| formula | case | method | remark | E_kin of the projectile at 35.8 fs [eV] | E_kin of the projectile at 44.8 fs [eV] | E_kin of the projectile at 84.7 fs [eV] | E_kin of the projectile at 118.7 fs [eV] | E_kin of the projectile at 134.4 fs [eV] | E_kin of the projectile at 166.2 fs [eV] |
|---|---|---|---|---|---|---|---|---|---|
| initially bare monoclinic HfO2(-111), after adding 10.7 HF per nm² | one impact of a neutral 25 eV Ar atom, incident along the normal, on a line that passes 1.26 Å from H 0.3 Å below the top and 1.79 Å from F 0.2 Å below the top, slab at 0 K, depths below the host's highest atom, negative above it | r2SCAN molecular dynamics | the total energy wasn't well conserved; one trajectory, not a mean | 9.26 | 2.52 | 2.44 | 3.04 | 3.08 | 3.10 |